[HSE06 ΔSCF on r²SCAN+rVV10 geometries] amorphous SiO2 bearing 4.1 OH groups per square nanometer, O atom (in CH2O; bonded to C, and to Si of the surface) of reacted HCHO (inserted into a surface Si-O bond), surface coverage 0.69 nm⁻² (remark: its lab check passed, but had no case like this; one small patch, and a learned potential made the glass; the surface is metastable, as it has a lower form; other products may be lower): O 1s BE (vs. E_vac of the adsorbate-free surface, one-point calibration to experiment) = 538.46 eV, O 1s binding energy shift relative to the substrate peak = 0.29 eV